Formula & Space group & System & Theory & Remark & Result \\
\hline
Pb1 Sr3 Te4 & Pmmm & neutral missing Pb atom (v_Pb), 32-atom cell & HSE12s & - & computed max. energy gap near E_F 1.456 eV; net spin magnetization integrated over the cell 2 Bohr magnetons; maximum local spin moment 0.365 Bohr magnetons \\
ZrAuCu & I4mm & (100) surface, 8.5 Å film & DFT (LDA) & - & average DOS within approximately ±0.2 eV of the Fermi level 0.739 states/eV per atom \\
In1 O4 Ta1 & I4₁md & neutral missing O atom (v_O) (next to 1 In and 2 Ta), 24-atom cell & MVS & - & onset of the high-absorption region (α ≥ 10/μm) 2.616 eV; reflectance at 589 nm 17.18 %; real part of the complex refractive index at 589 nm 2.416; imaginary part of the refractive index at 589 nm 0.003; real part of the complex refractive index at 193 nm 2.268; imaginary part of the refractive index at 193 nm 1.372 \\
N6 Zn1 & C2 & neutral missing N atom (v_N) (site 8 of 8), 42-atom cell & hybrid DFT (HSE06) & - & average nearest-neighbor outward relaxation at the defect site -0.432 Å; maximum host-atom displacement 1.203 Å \\
LuPtP & P-6m2 & (11-20) surface, 10.1 Å film & DFT (r2SCAN) & - & surface energy γ 1.5 J/m2 \\
Ag1 Au3 La6 & Amm2 & - & DFT (r2SCAN) & - & crystal density 8.781 g/cm³; average nearest-neighbour interatomic distance 3.213 Å; cell parameter a 5.383 Å; unit-cell edge length b 5.394 Å; unit-cell edge length c 19.96 Å; average distance d_avg from Au to the 8 nearest atoms 3.260 Å \\
Ag2 Mg3 Rh1 & P3̄m1 & - & MACE-MPA-0 (machine-learned potential) & - & lowest ω_opt(Γ) (< 0 if imaginary) 54.07 cm^-1 \\
As1 Ca1 P1 Pd2 & I4mm & Si replacing As (Si_As), 1 in 9 & MS1 & doubtful: it includes the strain energy of another functional's geometry & energy of substitution -0.2 eV \\